Formula	Case	Functional	Remark	Result
polar orthorhombic (Pca21) HfO2 with Fe on 12.5% of the cation sites and compensating vacancies on 3.12% of the O sites	stress-free, one quasi-random Hf28Fe4O62 cell	HSE06	not checked against measurements	calculated band gap (counting any defect levels) 3.60 eV
adlayer of WCp on W(110)	1.78 nm² cell	rev-vdW-DF2	lies above a mixture of thinner and denser layers in rev-vdW-DF2	work function (1.1 per nm²) 4.12 eV; mean Bader charge per adsorbate (1.1 per nm²) -0.38 e
non-crystalline In-Ga oxide of metal composition In:Ga = 3:1	O atom (bonded to 4 In at 2.08 to 2.54 Å), defect-free, quenched sample 4	LAK on r2SCAN geometries	such values missed their lab check; a learned potential made the glass	quadrupole coupling C_Q of ¹⁷O -1.87 MHz
gas-phase dissociative ionization e⁻ + Mo(CO)(PMe3) → Mo(PMe3) + CO⁺ + 2 e⁻	-	B2GP-PLYP-D3(BJ)//ωB97X-D3(BJ)	not checked against measurements; spin-contaminated; a ground state's spin is unsure	thermochemical threshold energy at 0 K 15.97 eV